Calculated properties

crystal; space group; system; method; computed band gap Eg [eV]
Zr2IrCo; R-3m; +1.5% shear strain between [110] and [001]; hybrid DFT (HSE06); 0.00